r2SCAN gives a Rh-for-Mg substitution in Mg$_2$SiO$_4$ in Fd$\bar{3}$m, cubic (sublattice concentration 1/8) a substitution energy E$_{sub}$ of 5.90 eV.
PBEsol gives a Ni-for-Ir substitution in PtCoIr in I4mm, tetragonal (sublattice concentration 1/18) an electronic density of states near the Fermi level (within about 0.4 eV) of 1.243 states/eV per atom, an electron spin polarization in an energy window around E$_F$ of -2.27 % and a max. atomic spin moment m$_s$ of 1.654 μB.
PBEsol gives a Ru-for-Si substitution in pyrite-type SiN$_2$ (x_Ru = 25%) (remark: doubtful) a M$_{tot}$ per cell of 0.288 μB and a max. atomic spin moment m$_s$ of 0.179 μB.
EAM (force field) gives Ag$_3$Ni$_4$Co$_5$ in Cm, monoclinic a Hill shear modulus of 37.25 GPa, a Young's modulus E in the Hill approximation of 102.3 GPa, a frequency of the highest optical mode at Γ in the computed cell of 285.8 cm^-1, a Poisson's ratio (Voigt–Reuss–Hill average) of 0.373, an aggregate compressional wave velocity V$_P$ of 4.467 km/s and a transverse acoustic velocity v$_T$ in polycrystalline form of 2.011 km/s.
PBEsol predicts that Pd substituting for Ta in LaTaO4 in Cmc21 (25% Pd) has a M$_{tot}$ per cell of 1 μB.
HISS gives the (11$\bar{2}$0) surface plane of NiPd in P3m1, trigonal (7.9 Å thick) a theoretical electronic band gap of 0.00 eV.
HSE06 predicts that the (11$\bar{2}$0) surface plane of Al$_2$Pt$_4$YMg in R$\bar{3}$m, rhombohedral (8.6 Å thick) (remark: doubtful: it includes the strain energy of another functional's geometry) has a surface formation energy of 1.47 J m-2.
SCAN predicts that As substituting for Al (11-fold site) in δ-Al3Ni2 in P-3m1 (1 in 18) has an electronic density of states near the Fermi level (within about 0.4 eV) of 0.260 states/eV per atom.
PET-OMAD-S (machine-learned potential) predicts that an As-for-Te substitution (site 1 of 3) in Hg$_6$SeTe$_5$ in P2, monoclinic (sublattice concentration 1/10) has a substitution energy E$_{sub}$ of 0.73 eV.
r2SCAN gives PdCoLaSb$_2$ in P4/nmm, tetragonal a theoretical electronic band gap of 0.00 eV.
r2SCAN predicts that the (101) surface plane of ZnBa$_2$ in I4/mcm, tetragonal (5.5 Å thick) has an average nearest-neighbor distance of 3.104 Å, a slab thickness d between the centres of the outermost atoms of 3.765 Å and a shortest interatomic distance of 2.712 Å.
HSE06 gives a neutral C vacancy (site 3 of 3) in GeSi2C3 in Cm (54-atom cell) (remark: doubtful: the result may have an error that comes from the set-up or the analysis) a mean outward NN displacement Δr around the defect of -0.153 Å.
r2SCAN+SOC predicts that the (110) surface plane of RhMo in P4/mmm, tetragonal (9.6 Å thick) has an electronic density of states near the Fermi level (within about 0.2 eV) of 0.929 states/eV per atom.
LDA gives a neutral missing Ge atom (site 1 of 7) in Ge$_7$C in Imm2, orthorhombic (32-atom cell, Ge-rich growth conditions) (remark: doubtful: it includes the strain energy of another functional's geometry) an E$_f$ of 2.37 eV.
HISS predicts that VSe$_2$ in R3m, rhombohedral has a max. atomic spin moment m$_s$ of 1.261 μB.
HSE06 gives a neutral missing Ca atom in CuAuCa$_2$ in P4/mmm, tetragonal (pure-element reservoirs, 32-atom supercell) (remark: doubtful: it includes the strain energy of another functional's geometry) an E$_f$ of 1.64 eV.
r2SCAN+SOC predicts that a neutral missing Zr atom in PdRu$_3$Zr$_2$Si$_3$ in Amm2, orthorhombic (pure-element reservoirs, 36-atom supercell) (remark: doubtful: it includes the strain energy of another functional's geometry) has an E$_f$ of 3.29 eV.
PBEsol predicts that Ga$_2$S$_2$Te in Cc, monoclinic has a wavenumber of the lowest-lying optical phonon at the Brillouin zone centre (negative if imaginary) of 50.77 cm^-1.
r2SCAN gives Al$_4$Co$_6$WTi in Pmmm, orthorhombic a density ρ of 7.912 g/cc, an average nearest-neighbor distance of 2.492 Å, a length of lattice vector a of 2.887 Å, a b-axis lattice constant of 4.115 Å, a unit-cell parameter c of 12.25 Å and an avg. distance from Co to its 8 NNs of 2.507 Å.
r2SCAN gives a neutral Zn antisite on the Hf site in ZnCuHf$_4$ in P4/mcc, tetragonal (pure-element reservoirs, 24-atom supercell) an E$_f$ of 0.43 eV.
r2SCAN+D3(BJ) predicts that a 2D form of Mn$_2$PbI$_6$ in C2/m, monoclinic (2-layer-thick film) has a cleavage energy of 0.19 J m-2.
DD-RSH-CAM gives ScSbO$_4$ in I4$_1$md, tetragonal a theoretical largest E$_g$ near the Fermi energy of 4.067 eV and a theoretical HOMO-LUMO gap of 4.067 eV.
r2SCAN gives the (100) surface plane of SnNi$_2$Zr$_2$ in P4$_2$/mnm, tetragonal (10.5 Å thick) a surface formation energy of 1.99 J m-2.
LDA predicts that the (11$\bar{2}$0) surface plane of CuCaAs in P$\bar{6}$m2, hexagonal (10.2 Å thick) (remark: doubtful: it includes the strain energy of another functional's geometry) has a surface formation energy of 1.20 J m-2.
MACE-MPA-0 (machine-learned potential) predicts that the (101) surface of Mn4FeAl5 in P4/mmm (11.0 Å film) has a surface formation energy of 2.07 J m-2.
r2SCAN+rVV10 predicts that a 2D form of NbSe$_2$IBr in P$\bar{1}$, triclinic (2-layer-thick film) has an electron band mass of 1.12 mₑ.
LDA (VWN) gives an Au-for-Pt substitution in GaCuPt$_2$ in P4/mmm, tetragonal (x_Au = 25%) an electronic density of states near the Fermi level (within about 0.4 eV) of 0.263 states/eV per atom.
MACE-MPA-0 (machine-learned potential) gives the (10$\bar{1}$0) surface plane of Au$_3$RhCa$_4$ in R$\bar{3}$m, rhombohedral (5.7 Å thick) a surface formation energy of 0.62 J m-2.
PBEsol predicts that Zn$_5$CdO$_6$ in Cm, monoclinic has a theoretical largest E$_g$ near the Fermi energy of 0.286 eV and a theoretical HOMO-LUMO gap of 0.286 eV.
HSE06 gives a Pb-for-Al substitution in AlGaCu$_4$TiSc in P4/mmm, tetragonal (sublattice concentration 1/4) a substitution energy E$_{sub}$ of 1.53 eV.
r2SCAN predicts that a sheet of Mo4ReS9Te in Cm (1 layer) (remark: doubtful) has a vacuum work function of 3.97 eV.
rMS-RPBEl predicts that the (001) surface plane of MgCa$_2$O$_3$ in Immm, orthorhombic (9.8 Å thick) has an IP of 3.11 eV.